First-principles data

Formula & Space group & System & Theory & Remark & Result \\
\hline
4H-SiC & P63mc & Fe on Si's site, on the hexagonal site of Si, net spin 4 μB at charge 0 and 5 μB at charge -1 & DD-r2SCAN & - & E(0/-) - E$_{VBM}$ 1.03 eV; E$_{CBM}$ - E(0/-) 2.47 eV \\
cubic Y$_2$O$_3$ & - & defect pair of a hafnium substitutional on yttrium and a fluorine substitutional on oxygen ($\mathrm{Hf_{Y}}$–$\mathrm{F_{O}}$), most favourable atomic arrangement for each defect charge & r²SCAN & the pair may not be bound; its two charges lie on unlike sites or axes; not checked against measurements & E(2+/0) - E$_{VBM}$ 3.89 eV; pressure coefficient of ε(+2/0) − E$_V$ 8 meV/GPa; pressure coefficient of E$_C$ − ε(+2/0) 19 meV/GPa \\
wurtzite BeO & P6$_3$mc & defect pair of an oxygen vacancy and a fluorine substitutional on oxygen ($\mathrm{V_{O}}$–$\mathrm{F_{O}}$), most favourable atomic arrangement for each defect charge & DD-r2SCAN & its two charges lie on unlike sites or axes; not checked against measurements & E(0/-) - E$_{VBM}$ 8.84 eV; pressure coefficient of ε(0/-1) − E$_V$ 17 meV/GPa; pressure coefficient of E$_C$ − ε(0/-1) 34 meV/GPa \\
ZrO$_2$ & P4$_2$/nmc & manganese substitutional on zirconium ($\mathrm{Mn_{Zr}}$) & HSE & less sure for a partly filled d or f shell; a charge may not be stable; the host's gap may be too narrow; this method missed its lab check & E(3+/2+) - E$_{VBM}$ 0.12 eV \\
zinc-blende CdTe & F-43m & K on Cd's site & HSE & spin-orbit coupling matters here, and is left out; a lower state may be missing; not checked against measurements & E(+/-) - E$_{VBM}$ 0.46 eV; E$_{CBM}$ - E(+/-) 1.11 eV \\
Cr_Mo in free-standing monolayer 2H-MoS$_2$ & - & - & dielectric-dependent range-separated hybrid r2SCAN & a charge is only barely stable; such values missed their lab check & E(+/0) - E$_{VBM}$ 0.12 eV; E$_{CBM}$ - E(+/0) 2.63 eV; ε(+1/0) − E$_{vac}$ -6.54 eV \\
monoclinic HfO$_2$ & P2$_1$/c & defect pair of an interstitial hydrogen atom and an indium substitutional on hafnium ($\mathrm{H_{i}}$–$\mathrm{In_{Hf}}$), net spin moment: 0 μB for charge 0, 1 μB for charge -1 & DD-r2SCAN & one charge is never the lowest (negative U) & E(0/-) - E$_{VBM}$ 6.13 eV; E$_{CBM}$ - E(0/-) 0.45 eV \\
zircon-type ZrSiO$_4$ & - & yttrium substitutional on zirconium ($\mathrm{Y_{Zr}}$), net spin moment: 2 μB for charge +1, 1 μB for charge 0 & HISS & this method missed its lab check & E(+/0) - E$_{VBM}$ 0.56 eV; E$_{CBM}$ - E(+/0) 6.85 eV \\
interstitial O in amorphous In-Ga-Zn oxide (In:Ga:Zn = 2:1:2) & - & at a site where it rests at charge 0 as a peroxide ion, with O bonded to Zn at 1.99 Å, Zn at 2.05 Å, and O bonded to Ga at 2.10 Å, In at 2.24 Å, Zn at 2.25 Å & r²SCAN & a learned potential made the glass; not checked against measurements, and a related check on crystals missed; one site in one model & E(0/2-) - E$_{VBM}$ 0.46 eV \\
diamond cubic Si & Fd-3m & Al on Si's site next to Pt on Si's site, in its lowest form at each charge & HSE & - & E(+/0) - E$_{VBM}$ 0.35 eV; pressure coefficient of ε(+1/0) − E$_V$ -2 meV/GPa; pressure coefficient of E$_C$ − ε(+1/0) -16 meV/GPa \\
rhombohedral LaAlO3 & R-3c & interstitial Au & G₀W₀@r2SCAN + r2SCAN relaxation energies & a lower state may be missing; spin-orbit coupling matters here, and is left out; less sure for a partly filled d or f shell; r2SCAN misplaces the host's 4f levels; an unsure finite-size correction; a charge may not be stable; the host's gap may be too narrow; not converged with the cell's size; not checked against measurements & E(3+/2+) - E$_{VBM}$ 1.92 eV \\
an extra Mo atom in amorphous GeS2 & - & mean over cells' lowest sites & HSE06 on r2SCAN geometries & not checked against measurements; a learned potential made the glass; the guest binds to a flaw of the glass in some cells; this method may prefer other sites & E(3+/+) - E$_{VBM}$ 0.02 eV \\